DFT results

La-Mg-Zn compound LaMg$_4$Zn$_2$ [Cmmm]; r2SCAN; volume per atom: 22.7 Å³ per atom
Ca-Y-In compound CaY$_3$In$_4$ [R$\bar{3}$m]; isotropic Eliashberg theory in r2SCAN; isotropic Eliashberg T$_c$: 0.2 K
Sc$_4$AsS$_3$ (100) [I4/mmm]; r2SCAN; electron work function: 2.95 eV
pyroxene-type BiGaO$_3$; HSE06 with independent particles; V$_d$ (HSE06 bands): 24.4; ε$_∞$ (HSE06-IPA): 4.35; HSE06 absorption coefficient at 193 nm: 66.48 per μm
SnO(SeO4) [C2/c]; HSE06; calculated lowest direct bandgap: 3.78 eV
AgBiW2O8 [C2/m]; DD-r2SCANH with spin-orbit coupling; DD-r2SCANH minimum direct gap minus fundamental gap: 0.15 eV
Ba$_3$SrMg$_2$Si$_4$O$_{14}$ (001) [Cm]; r2SCAN; specific surface energy: 1.02 J m⁻²
L10 MnPt; r2SCAN; largest atomic magnetic moment: 4.04 μB; saturation magnetisation μ_0M_s: 0.00 T; unsigned degree of spin polarisation at E$_F$: 0.00 %; ferromagnetic stabilization energy relative to the lowest competing magnetic order: -185 meV per magnetic atom; vs experiment: ordered moment = 4.3 μB (for Mn, atomically ordered)
magnesium cadmium selenide MgCd$_3$Se$_4$ [I$\bar{4}$2m]; HSE06; calculated lowest direct bandgap: 2.04 eV
Nb$_2$Te$_2$S [P2$_1$/m]; r2SCAN; B$_0$: 65 GPa
La6FeTl2 [C2/m], (001) surface, no spin; r2SCAN+rVV10; electron work function: 2.94 eV
hafnium telluride HfTe$_4$ [P4/mcc], (110) face; r2SCAN+rVV10; specific surface energy: 0.29 J m⁻²
tin molybdenum oxide Sn$_2$MoO$_6$ [Cmmm]; HSE06; calculated lowest direct bandgap: 1.90 eV; calculated band-gap energy (incl. SOC): 1.86 eV; crystal density: 6.71 g/cm^3
Ba$_3$SrMg$_2$Te$_2$O$_{12}$ (10$\bar{1}$4) [R3m]; r2SCAN (remark: may be polar); specific surface energy: 1.30 J m⁻²
cinnabar (HgS); r2SCAN+rVV10; net spin moment: 0.00 μB per atom
MgO [Fm-3m]; r2SCAN+U+rVV10; phonon thermal conductivity κ$_{ph}$ in the direction where it is highest, from the Boltzmann equation with r2SCAN+U at 300 K: 62.62 W/m·K; increase in lattice thermal conductivity on full isotopic purification at 300 K (dispersion-corrected r2SCAN+U): 15.4 %
SbO(PO$_4$) [P2$_1$2$_1$2$_1$]; r2SCAN; modulus of rigidity (G): 59 GPa; Young's modulus (Y): 143 GPa
PdTeCl$_2$ [P$\bar{1}$]; r2SCAN+rVV10; modulus of rigidity (G): 13 GPa; Young's modulus (Y): 34 GPa
Nb3Rh7 [C2/m], (310) surface; r2SCAN; electron work function: 4.54 eV
Cu$_2$PS$_4$ [I$\bar{4}$2m]; r2SCAN; modulus of rigidity (G): 17 GPa; Young's modulus (Y): 47 GPa
L21 Co$_2$MnSi; phonons alone in PBEsol, with the spins held in order, at 300 K; phonon contribution to the electrical resistivity at 300 K: 10.57 uOhm cm; phonon-limited electron MFP at 300 K: 12.8 nm; vs experiment: resistivity = 21.7 μΩ cm (full-Heusler, 300 K, given as conductivity)
scandium titanium nitride Sc$_4$TiN$_5$ [I4/m], wavelength: 555, thickness: 200; PBEsol; reflectivity difference ΔR between polarisations at λ = 555 nm: 0 points
holmium platinum boride Ho$_2$Pt$_8$B [Pm]; r2SCAN; ρ(300 K): 56.6 uOhm cm
aluminum boride AlB$_2$ [P6/mmm]; G₀W₀@r2SCAN; hot-electron lifetime at 2 eV (G0W0): 18.2 fs; inelastic mean free path (IMFP) of 2 eV electrons from G₀W₀: 25.7 nm; inelastic mean free path (IMFP) of 5 eV electrons from G₀W₀: 4.4 nm; τ$_h$ at 2 eV (G₀W₀): 25.7 fs; hole IMFP at 2 eV (G0W0): 30.8 nm
cesium thorium telluride Cs$_2$Th$_3$Te$_6$ [C2/m]; anisotropic Eliashberg theory in r2SCAN; anisotropic Eliashberg T$_c$ (r2SCAN): 3.1 K
SiTe$_2$ [C2/c]; strained cells' levels (r2SCAN, without spin-orbit coupling); DP constant for holes: 1.9 eV
mercury oxide HgO [P6$_3$mc]; r2SCAN; net spin moment: 0.00 μB per atom
terbium ruthenium telluride Tb$_5$Ru$_2$Te$_2$ [Cmcm]; r2SCAN; ΔH$_f$: -0.90 eV atom⁻¹
RuAsTe (100) [P2$_1$/c]; r2SCAN+rVV10; specific surface energy: 1.11 J m⁻²
Y-Sn compound YSn$_2$ [Cmcm], (101) face; r2SCAN; electron work function: 3.82 eV
silver aluminum chloride AgAlCl$_4$ [I$\bar{4}$]; r2SCAN; ΔH$_f$: -1.42 eV atom⁻¹
α-Si$_3$N$_4$ (0001) [P31c]; r2SCAN; specific surface energy: 2.76 J m⁻²; vs experiment: Si3N4 (phase not stated): mean surface energy = 1.8 J/m² (clean powder surface)